DFT results

1. Hg2AlIn3Te8 (space group C2): PBE+D3(BJ) (remark: doubtful: it includes the strain energy of another functional's geometry) energy of mixing from HgAl2Te4 and HgIn2Te4 in the I-4 structure 3.453 meV/atom